Simulation summary

When ZnBeGe<sub>2</sub>N<sub>4</sub> (I-4, No. 82) is calculated with DFT-r2SCAN, the total (electronic + ionic) dielectric constant is 9.7.
When Y3ScO6 (R-3) is calculated with r2SCAN0, the total (electronic + ionic) dielectric constant is 11.9.